Cu2CdSnTe4 (No. 82) was studied in hybrid DFT (HSE06), where its theoretical smallest direct gap equals 0.55 eV.
Within r2SCAN+rVV10, Li2EuSn (No. 225) is found to have an E_form of -0.58 eV per atom.
Within DFT-PBEsol, Cs4MnS4 (P-1) (compare: mixture) is found to have a V_PBEsol of 33.61 Å3/atom, an E_form at the PBEsol level of -0.940 eV per atom and a largest atomic magnetic moment calculated with the PBEsol functional of 3.66 Bohr magnetons.
Pb2SnTaSe2 (P-6m2) was studied in DFT (r2SCAN), where its theoretical band gap E_g equals 0.00 eV.